ωB97X-D3(BJ) run on gaseous CaI⁻, singlet, anion of: calcium monoiodide finished: Ca-I distance = 2.860 Å
ωB97X-D3(BJ) run on gaseous CaI, name: calcium monoiodide finished: Ca-I distance = 2.746 Å